Simulation summary

Task: estimate the r2SCAN+rVV10 result for CsPt4Ge3 (P4/mmm, no. 123).
Answer: heat of formation -0.44 eV atom⁻¹

Task: estimate the DFT-r2SCAN result for Ba2CuRuO6 (P4/mmm, no. 123).
Answer: heat of formation -1.85 eV atom⁻¹